[EAM (force field)] Co₂PtFe₄ (I4mm) (remark: doubtful: it relaxed to a cell whose proportions differ from the given one's by over 8%; without LO-TO splitting): highest zone-center phonon frequency = 286 cm⁻¹
[DFT-PBEsol] half-Heusler ZrNiSn (F-43m) (remark: without LO-TO splitting): highest zone-center phonon frequency = 231 cm⁻¹
[PET-OMat-S (machine-learned potential)] La4PTe3 (I4/mmm) (remark: without LO-TO splitting): highest zone-center phonon frequency = 250 cm⁻¹
[DFT-r2SCAN] Ta₄RhNi (I422) (remark: without LO-TO splitting): highest zone-center phonon frequency = 342 cm⁻¹
[Stillinger-Weber (force field)] Hg₇S₃Te₄ (R3m) (remark: without LO-TO splitting): highest zone-center phonon frequency = 326 cm⁻¹
[rVV10] Ag₂IrCl₆ (R3̄) (remark: without LO-TO splitting): highest zone-center phonon frequency = 309 cm⁻¹
[DFT-PBEsol] NbRu₂Al₃ (P4/mmm) (remark: without LO-TO splitting): highest zone-center phonon frequency = 350 cm⁻¹
[DFT-PBEsol] LaPt3Ge (P4mm) (remark: without LO-TO splitting): highest zone-center phonon frequency = 286 cm⁻¹
[PET-OMat-S (machine-learned potential)] TaPd₂Ni (I4/mmm) (remark: without LO-TO splitting): highest zone-center phonon frequency = 230 cm⁻¹
[DFT-HSE06] SrNi₂Ga₂ (Fddd) (remark: without LO-TO splitting): highest zone-center phonon frequency = 265 cm⁻¹
[PET-OMat-S (machine-learned potential)] Zr4TiRuN6 (Amm2) (remark: without LO-TO splitting): highest zone-center phonon frequency = 681 cm⁻¹
[PET-OMat-S (machine-learned potential)] La6LuSe8 (Fm-3m) (remark: without LO-TO splitting): highest zone-center phonon frequency = 180 cm⁻¹
[rVV10] Hf4VS8Te2 (P3m1) (remark: without LO-TO splitting): highest zone-center phonon frequency = 320 cm⁻¹
[PET-MAD-S 1.6 (machine-learned potential)] Hg₄SrAs₂ (R3̄m) (remark: without LO-TO splitting): highest zone-center phonon frequency = 126 cm⁻¹
[DFT-HSE06] Ti₂WGe₂ (P4/mbm) (remark: without LO-TO splitting): highest zone-center phonon frequency = 348 cm⁻¹
[SevenNet-0 (machine-learned potential)] LiIn₅S₄Se₄ (P4̄2m) (remark: without LO-TO splitting): highest zone-center phonon frequency = 324 cm⁻¹
[MACE-MPA-0 (machine-learned potential)] TiCr₂B₄ (Immm) (remark: without LO-TO splitting): highest zone-center phonon frequency = 837 cm⁻¹
[DFT-PBEsol] Hf2SnO (Cc) (remark: doubtful: it relaxed to a cell whose proportions differ from the given one's by over 8%; without LO-TO splitting): highest zone-center phonon frequency = 532 cm⁻¹
[PBEsol+SOC] MgTaOs₂ (P4/mmm) (remark: without LO-TO splitting): highest zone-center phonon frequency = 353 cm⁻¹
[DFT-PBEsol] HfZrTa₆Ge₄ (Amm2) (remark: without LO-TO splitting): highest zone-center phonon frequency = 277 cm⁻¹
[MACE-MPA-0 (machine-learned potential)] Mg₃Y₃PtCuAl (P6̄) (remark: without LO-TO splitting): highest zone-center phonon frequency = 247 cm⁻¹
[MACE-MPA-0 (machine-learned potential)] Cd₃Hg₂ZnTe₆ (P3m1) (remark: without LO-TO splitting): highest zone-center phonon frequency = 159 cm⁻¹
[MACE-MPA-0 (machine-learned potential)] ZrTaAu₈ (P4/m) (remark: without LO-TO splitting): highest zone-center phonon frequency = 156 cm⁻¹
[PET-OMat-S (machine-learned potential)] BaRhSi (P2₁3) (remark: without LO-TO splitting): highest zone-center phonon frequency = 320 cm⁻¹
[HSE12s] MgCl₂, nanosheet, +0.5% biaxial strain in its plane (remark: without LO-TO splitting): highest zone-center phonon frequency = 398 cm⁻¹
[SevenNet-0 (machine-learned potential)] VPd₃ (P6₃/mmc) (remark: without LO-TO splitting): highest zone-center phonon frequency = 210 cm⁻¹
[PET-OMAD-S (machine-learned potential)] YTiVIr₂ (I4̄m2) (remark: without LO-TO splitting): highest zone-center phonon frequency = 303 cm⁻¹
[DFT-PBEsol] Ti₄N₂O₅ (I4cm), on the lattice of Zr4N2O5 (remark: without LO-TO splitting): highest zone-center phonon frequency = 735 cm⁻¹
[MACE-MPA-0 (machine-learned potential)] PbTe₃ (P4/nmm) (remark: without LO-TO splitting): highest zone-center phonon frequency = 105 cm⁻¹
[PET-MAD-S 1.6 (machine-learned potential)] BaCaIr₃Rh (R3̄m) (remark: without LO-TO splitting): highest zone-center phonon frequency = 205 cm⁻¹
[DFT-PBEsol] NaBaHgBi (F-43m) (remark: without LO-TO splitting): highest zone-center phonon frequency = 121 cm⁻¹
[DFT-PBEsol] Pt₂PbGa₂ (P6₃/mmc) (remark: without LO-TO splitting): highest zone-center phonon frequency = 192 cm⁻¹